Computed values

## β-Si3N4, C atom occupying a Si lattice site (C(Si)), net charge +1, electron spin 1/2, roughly Cs local symmetry
PBEsol on HSE06 geometries results
spin population summed over all C atoms: 0.00 electrons
spin population summed over all N atoms: 0.97 electrons
spin population summed over all Si atoms: 0.03 electrons

## the reactant complex of the gas-phase ligand exchange WBr5 + BH3 → WHBr4 + BH2Br, doublet
ωB97M-V//ωB97X-D3(BJ) results
remark: not checked against measurements; strong spin-orbit coupling is left out
enthalpy minus the summed enthalpies of the isolated reactants, all at 298 K: -27.6 kJ/mol

## clean Pt(111), surface Pt atom (bonded to 9 Pt, and to C of the adsorbate; 0.2 Å above the adsorbate-free surface's top heavy atom; one of 2 alike) beside the adsorbed product of the step Ru(dmbd)(CO)3 → Ru(dmbd)(CO)2* + CO* (dmbd = 2,3-dimethylbutadiene), surface coverage 0.94 nm⁻²
r2SCAN ΔSCF on r2SCAN+rVV10 geometries results
remark: its lab check passed, but had no case like this; the program warned about the relaxation's electronic state; the product may have lower forms
Pt 4f7/2 BE (vs. E_F, one-point calibration to experiment): 71.70 eV
XPS chemical shift of Pt 4f7/2 from the substrate component: 0.63 eV
Pt 4f7/2 BE shift from the substrate line (initial-state part only): 0.21 eV
ΔBE_final(Pt 4f7/2) vs. substrate peak: 0.42 eV

## reaction Ru(chd)(CO)3* → Ru(chd)(CO)2* + CO* on Ru(0001), chd: 1,3-cyclohexadiene
harmonic transition-state theory on optB88-vdW//rev-vdW-DF2 results
remark: the same calculation in rev-vdW-DF2 missed its lab check on barriers
log10 of the rate constant of the forward reaction in s⁻¹ at 200 °C: 12.0
log10 of the rate constant of the forward reaction in s⁻¹ at 300 °C: 12.2
log10 of the rate constant of the forward reaction in s⁻¹ at 400 °C: 12.4
base-10 logarithm of the per-site reverse rate constant in s⁻¹ at 300 °C and unit coverages: 5.1
log10 γ at 300 °C, γ = reaction probability per gas-surface collision: 0.0

## SrTiO3 perovskite with 1 Sr on Ti sites and 1 oxygen vacancy per 8 f.u., minimum-energy configuration among those sampled, fully optimized, P1 symmetry, a ≤ b ≤ c in pseudocubic notation, monodomain, clamped-cell response at 0 K
PBEsol results
remark: the same calculation in r2SCAN+rVV10 missed its lab check; the cell is polar, so this may be a frozen ferroelectric's response; omits the quantum motion that keeps real SrTiO3 non-polar
mean static relative permittivity: 45.1
static κ along the a axis: 41.9
static permittivity ε_b: 52.4
c-axis static κ: 40.9

## Cu2O(100) with 5.6 bridging OH per 100 Å² (model for the native oxide on copper), reaction O-H* + MoOF4 → O-MoOF3* + HF, supercell area of 1.43 nm²
HSE06-D3(BJ)//r2SCAN+rVV10 results
remark: r2SCAN+rVV10 missed its lab check on barriers; a lower path may exist; its electronic state is in doubt
transition-state level, with the zero of energy at the separated reactants: -0.86 eV

## [Fe(C6H4O2)2(H2O)2]⁻ anion in water, octahedral, sextet, ligand bound by 4 phenolic O; ligand, in any protonation state: catecholate
ωB97M-V/SMD//B3LYP-D4 with 12 explicit outer waters results
net IAO charge on the outer-sphere waters: -0.32 e

## chlorinated α-Al2O3(0001), with 5.1 terminal Cl and 5.1 bridging OH per nm², surface Al atom (bonded to 6 O; 3.6 Å below the surface's top heavy atom; one of 14 alike)
r2SCAN ΔSCF on r2SCAN+rVV10 geometries results
remark: its lab check passed, but had no case like this
XPS chemical shift of Al 2p3/2 from the substrate component: -0.26 eV
Al 2p3/2 BE shift from the substrate line (initial-state part only): -0.36 eV
ΔBE_final(Al 2p3/2) vs. substrate peak: 0.10 eV

## p(2×2) asymmetric-dimer structure of clean Si0.5Ge0.5(100), reaction PH2(tBu) → PH(tBu)* + H* (PH2(tBu) = (tert-butyl)phosphine), supercell area of 1.22 nm²
optB88-vdW//r2SCAN+rVV10 results
remark: r2SCAN+rVV10 missed its lab check on barriers; a lower path may exist; one random arrangement of the alloy
ΔE‡ (from the adsorbed state): 0.91 eV
transition-state level, with the zero of energy at the separated reactants: -0.70 eV

## rearranged OH-terminated amorphous SiO2 with 2.8 OH/nm² replaced by F, reaction OH(surface) + HF(g) → F(surface) + H2O(g), cell area 1.45 nm²
(RPA+rSE)@PBEsol//r2SCAN+rVV10 results
remark: not checked against measurements; one patch of a glass that a learned potential made
avg. reaction energy, zero to current coverage: -0.37 eV

## Ruddlesden-Popper Sr4Ti3O10 with 4 Ca for Sr in 2 formula units, lowest arrangement found, stress-free, space group Aea2
r2SCAN+rVV10 results
remark: not checked against measurements; the Ruddlesden-Popper cell can't hold tilts that may lower it
CN_eff(Sr): 11.1
max. Sr displacement from ideal site: 0.04 Å
mean Ti–X distance (X = bonded atom): 1.949 Å
shortest nearest-neighbour bond length at Ti sites: 1.906 Å
CN_eff(Ti): 5.9
max. Ti displacement from ideal site: 0.20 Å

## tetragonal P42/nmc HfO2 with Lu substituting 18.8% of the cation sites and charge-compensating vacancies on 4.69% of the O sites, no applied stress, one SQS realization with cell contents Hf26Lu6O61
LDA results
remark: not checked against measurements; the tetragonal cell is distorted, and is tetragonal only on average; nearer to cubic than to tetragonal
orientationally averaged ε_∞: 5.02

## clean Rh(111), surface Rh atom (bonded to 9 Rh, and to Ru of the adsorbate; level with the adsorbate-free surface's top heavy atom; one of 3 alike) beside the adsorbed product of the step RuCp2 → Ru(C5H5)* + C5H5*, surface coverage 1.01 nm⁻²
r2SCAN+rVV10 results
remark: the product may have lower forms
minimum bond distance r_min(Rh–Rh): 2.59 Å
maximum Rh–Rh bond length: 2.89 Å
Rh–Ru(ads) bond length: 2.44 Å

## cubic diamond (C), substitutional O dopant (O(C)), q = +1, 1 unpaired spin, without phonon-carrier scattering
r2SCAN + T-matrix and Boltzmann transport results
remark: this method missed its lab check on dopants that give free carriers; leaves out scattering by the defect's spin or reorientation
defect concentration n_d that lowers κ_L by 10% at 300 K: 2.7e+18 cm⁻³
defect concentration n_d that lowers κ_L by 50% at 300 K: 4.2e+19 cm⁻³

## In-Ga-Zn oxide (amorphous, 5:1:3 metal atomic ratio), O atom (bonded to 3 In and 1 Zn; 3.26 Å from the defect) at an O vacancy holding two H (charge +2; as one H on metal and a hydroxyl; the missing O was bonded to 3 In and 1 Zn; nearest metals In at 2.1 Å, In at 2.1 Å, In at 2.6 Å, Zn at 2.7 Å and In at 3.6 Å)
LAK on r2SCAN geometries results
remark: such values missed their lab check; a learned potential made the glass; includes a lasting rearrangement of the glass
¹⁷O quadrupole coupling constant (C_Q): -2.15 MHz

## reaction TaI5(gas) + 13/4 SiH2Cl2(gas) ⟶ TaSi2(solid) + 5/4 SiI4(gas) + 13/2 HCl(gas)
RPBE//rev-vdW-DF2 results
remark: this method missed its lab check, putting depositions too far uphill
reaction energy without zero-point or thermal corrections: 3.53 eV
ΔG at 200 °C with each gas at 1 bar: 1.49 eV
ΔG at 300 °C with each gas at 1 bar: 1.09 eV
ΔG at 400 °C with each gas at 1 bar: 0.69 eV

## decomposition of adsorbed acetylacetonate to CH3C(O)CHC(CH2)O* and H* over Cu(111), acac: acetylacetonate
harmonic transition-state theory on rev-vdW-DF2 results
remark: this method missed its lab check on barriers
log10 of the rate constant of the forward reaction in s⁻¹ at 200 °C: 1.3
log10 of the rate constant of the forward reaction in s⁻¹ at 300 °C: 3.1
log10 of the rate constant of the forward reaction in s⁻¹ at 400 °C: 4.4
base-10 logarithm of the per-site reverse rate constant in s⁻¹ at 300 °C and unit coverages: 7.3

## Sc in place of one Ir atom in the top plane of the Ir(111) surface
BEEF-vdW on rescaled rev-vdW-DF2 geometries results
remark: the same calculation in rev-vdW-DF2 missed its lab check on pure metals
substitutional energy of Sc at the Ir site (μ_Sc and μ_Ir from the pure solids): -2.66 eV
E_seg (vs. equivalent site 4.4 Å deep, negative when this site is preferred): -0.59 eV

## clean Co(0001), F atom (in F4S; bonded to S; F-S 1.55 Å; one of 2 alike) of reacted SF6 (split into F4S (on Co) and 2 × F (on Co)), surface coverage 1.19 nm⁻²
PBEsol ΔSCF on r2SCAN+rVV10 geometries results
remark: its lab check passed, but had no case like this; other products may be lower; a charge-transfer final state, so the main line may lie higher
F 1s BE (vs. E_F, one-point calibration to experiment): 687.21 eV

## second transition state in the aqueous cleavage of the Y-O bond of Y(OH)2(H2O)-OY(OH)2(H2O) (a cluster model of Y2O3) by H2O2 (keeping its O-O bond), 3 further explicit waters, etchant at 1 mol/L, a path on which the metal first binds the new group; at this point: 2 H transfers
B3LYP-D4/C-PCM results
internuclear distance of the scissile Y–O bond to the leaving group: 2.262 Å
imaginary frequency magnitude: 877 1/cm

## OH⁻-induced Si–Si bond breaking in water at a SiF2-Si edge position of the H-passivated Si10 cage mimicking Si(100), associative attack at 1 molar etchant, with 3 more water molecules included explicitly
r2SCAN-D4/SMD//B3LYP-D4 results
remark: this method missed its lab check; no saddle was found, so a constrained structure stands in for it
G_rel of the Si–O bond-forming, H-transfer transition state TS1 (25 °C, zero at separated reactants): 39.0 kJ/mol
G_rel of the second TS (Si–Si bond rupture, 25 °C, zero at the isolated reactants): -32.5 kJ/mol

## substitutional Mo on the Ti site in amorphous Ti35Al15N50, unweighted average over sites
PBEsol on r2SCAN geometries results
remark: not checked against measurements; a learned potential made the glass
substitutional energy with respect to bulk molybdenum and bulk titanium: 2.33 eV

## gas-phase dissociative electron attachment e⁻ + SiH3(hfac) → SiH3⁻ + hfac, hfac: hexafluoroacetylacetonato
PBE0-D3(BJ)//ωB97X-D3(BJ) results
remark: not checked against measurements
thermochemical threshold at 0 K: 2.63 eV

## In-Ga-Zn oxide (amorphous, 2:1:2 metal atomic ratio), Zn atom (neighbours O at 1.91, 1.93 and 1.95 Å; nearest metal Zn at 2.88 Å; 2.29 Å from the defect) at an O vacancy (charge +1; the missing O was bonded to 2 In and 1 Zn; nearest metals In at 2.0 Å, In at 2.1 Å, Zn at 2.3 Å, Zn at 2.9 Å and Ga at 3.6 Å)
r²SCAN results
remark: not checked against measurements; a learned potential made the glass; it may ionize in a larger cell; the isotropic part lacks core polarization; this form is never the stable one in HSE06
a_iso(⁶⁷Zn): 37.1 MHz
principal ⁶⁷Zn HFCC (smallest in magnitude): 34.2 MHz
principal ⁶⁷Zn hyperfine coupling constant of intermediate magnitude: 34.3 MHz
largest-magnitude principal value of the ⁶⁷Zn hyperfine tensor: 42.6 MHz